DFT results

According to r2SCAN+rVV10, the etch step (*O)2Si(OH)2 + HF(g) → (*O)SiF(OH)2 + *OH (HF breaking the Si-O back bond, with a neighbouring group of the surface as the proton's relay) on a-SiO2 with 4.1 OH/nm² (four-coordinate silicon site, initial bond distances to oxygen 1.60, 1.63, 1.64 and 1.64 Å, 1.45 nm² cell) (remark: one patch of a glass that a learned potential made; one site of one small amorphous model; the surface is metastable, as it has a lower form) has a lower bound on the barrier's imaginary frequency along the reaction coordinate at the transition state of 60 cm^-1. According to r2SCAN+rVV10, the reaction SiF4(g) → SiF3* + F* (dissociative adsorption) at two bonded surface atoms (bare Si and bare Si) on (110)-oriented Si with an otherwise H-saturated surface (periodic cell with a 1.25 nm² cross section) (remark: so low a frequency is only rough) has a lower limit for the imaginary reaction-coordinate frequency of the activated complex of 132 cm^-1.